Computed values

We ran B2GP-PLYP-D3(BJ)//ωB97X-D3(BJ) on gaseous Rh(N2)⁻ (singlet, anion of: (dinitrogen)rhodium) and found that its electronic energy of the triplet relative to the singlet is 0.64 eV.

When Zn and Ge co-doped wurtzite GaN (4.17% and 4.17% of cation sites, respectively) (zero external stress, random alloy modelled by one Ga₄₄Zn₂Ge₂N₄₈ SQS) is calculated with PBEsol (remark: not checked against measurements), the longitudinal sound speed along c at open circuit is 7.92 km/s.

When an unsupported w-ZnO(112̄0) film (P6_3mc, 5 cation layers) (clean surface) is calculated with PBEsol on r2SCAN+rVV10 geometries (remark: not checked against measurements), the surface energy (mean of both faces) is 1.1 J/m², the energy relative to the bulk wurtzite (P63mc) phase is 382.3 meV per cation and the magnitude of the difference between its faces' vacuum levels is 0.00 eV.

We ran PBEsol on rescaled r2SCAN geometries on the Al_Mo-O_i pair in Mo [Im3̄m, no. 229] (supercell size: 108 sites) (remark: not checked against measurements; the interaction reaches far, so further shells and periodic images may matter) and found that its binding energy (of the most stable configuration found, positive if they attract) is 1.015 eV.

When the band of the umbrella of SiH3 bonded to Si (one mode per cell) at the reacting site after the step SiH3Cl(g) → SiH3* + Cl* (at two bonded surface atoms (bare Si and bare Si)) on otherwise hydrogen-terminated Si(110) surface (cell area 1.3 nm²) is calculated with rev-vdW-DF2 (remark: not checked against measurements; the product may have lower forms), the infrared intensity (per cell, field normal to the surface) is 87 km/mol.

We ran LAK on r2SCAN geometries on an O atom (bonded to 3 In and 1 Zn; 3.90 Å from the defect) at an O vacancy holding two H (charge 0; as two H on metals; the missing O was bonded to 1 In, 1 Ga and 2 Zn; nearest metals Ga at 1.8 Å, Zn at 2.0 Å, In at 2.2 Å, Zn at 2.3 Å and In at 3.6 Å) in melt-quenched amorphous InGaZnO₄ (quench rate 270 K/ps) (remark: such values missed their lab check; a learned potential made the glass) and found that its quadrupole coupling C_Q of ¹⁷O is 2.26 MHz.

When Ta(NMe2)5 adsorbed on Ir(111), with a quarter layer of O in fcc hollows (2×2) (molecular adsorption, coverage 0.98 nm⁻²) is calculated with r2SCAN+rVV10 (remark: at best metastable, as a reacted form is lower in r2SCAN+rVV10), the shortest bond from adsorbate H to surface Ir is 1.85 Å, the largest change in C-H bond length on adsorption is 0.096 Å, the largest change in Ta-N bond length on adsorption is 0.049 Å and the largest change in C-N bond length on adsorption is -0.046 Å.

When the reaction BH3(g) + Cl* → BH2* + HCl(g) (exchange with a surface group; the two bonds swap partners) at a surface Ge atom next to Si on Cl:Si(001)-2×1 (2.36 nm² supercell) is calculated with r2SCAN+rVV10 (remark: not checked against measurements), the activation barrier (from the adsorbed state) is 1.75 eV, the transition-state energy (relative to the separated reactants) is 1.43 eV, the reverse barrier (from the adsorbed products) is 1.49 eV and the overall barrier (largest rise from any state to a later one, desorption included) is 1.75 eV.

We ran ωB97M-V//ωB97X-D3(BJ) on the gas-phase dissociation AgCl(NH3)⁻ (in loosely held pieces) → Ag(NH3)⁻ (as loosely held pieces) + Cl (remark: not checked against measurements) and found that its dissociation energy at 0 K is 3.69 eV.

We ran PBEsol on a single Au adatom on Ru(0001), with a quarter layer of O in hcp hollows (2×2) (without surface reaction) (remark: the same calculation in r2SCAN+rVV10 missed its lab check) and found that its binding energy against the free atom (positive if bound) is 3.14 eV.

When a free-standing 0.67 nm thick (111) film of Ta [Im-3m] (7 atomic layers, 300 K, current along [1-21]) is calculated with r2SCAN (remark: not checked against measurements; magnetic here, unlike the bulk, perhaps spuriously; functionals differ widely on its moments), the ballistic conductance per width (Fermi level shifted by -0.2 eV) is 5.64 G₀/nm, the ballistic conductance per width (Fermi level shifted by -0.1 eV) is 4.69 G₀/nm, the ballistic conductance per width (Fermi level shifted by +0.1 eV) is 4.41 G₀/nm and the ballistic conductance per width (Fermi level shifted by +0.2 eV) is 6.26 G₀/nm.

We ran scalar-relativistic ωB97M-V on an isolated Ti⁰–Sb⁰ atom pair (lowest state found, head-on (180° c.m. scattering), c.m. energies) (remark: not checked against measurements) and found that its distance of closest approach (at 1 eV) is 2.017 Å, its distance of closest approach (at 3 eV) is 1.897 Å, its distance of closest approach (at 10 eV) is 1.684 Å, its distance of closest approach (at 30 eV) is 1.428 Å, its distance of closest approach (at 100 eV) is 1.131 Å and its distance of closest approach (at 300 eV) is 0.855 Å.

When Si_2O≡Si dangling bond near the Si(001)/Al₂O₃ interface (0.6 Å into the Si from interface 1, the upper (001) face of Si against Al2O3, total charge 0, reaction: Si• + NH3 → Si-NH2 + H) is calculated with r2SCAN (remark: one path at one site in one model; the bonds that change differ from those named; the released atom ends up bonded, not free; not checked against measurements), the energy of the transition state relative to the neutral dangling bond alone and NH3 in the gas is 0.47 eV and the energy of the final state relative to the neutral dangling bond alone and NH3 in the gas is 0.20 eV.

We ran ωB97M-V//r2SCAN+rVV10 on the reaction O-H* + ZrCp(NMe2)3 → O-Zr(C5H5)(NMe2)2* + HNMe2 (first ligand exchange) on hydroxylated α-Al2O3(0001), with 15.3 bridging OH per nm² (1.37 nm² cell) (remark: not checked against measurements; includes a rearrangement after desorption) and found that its desorption energy of the gaseous product is -0.38 eV.

When Pca21-phase ZrO₂ doped with 12.5% Gd and 6.25% Ti (cation-site basis) and containing 3.12% compensating O vacancies (O-site basis) (stress-free, one Zr₂₆Gd₄Ti₂O₆₂ SQS, monodomain, 1 = long axis, 3 = polarization direction with fluorite as the nonpolar reference) is calculated with r2SCAN (remark: not checked against measurements; the polar phase is strongly distorted), the elastic constant C44 is 70 GPa, the elastic constant C55 is 61 GPa and the elastic constant C66 is 80 GPa.

We ran r2SCAN+rVV10 on SO₂/NiAl(110), clean surface (molecular adsorption, coverage 1.08 nm⁻²) and found that its net Bader charge on the adsorbate is -1.49 e and its work function change on adsorption is 0.16 eV.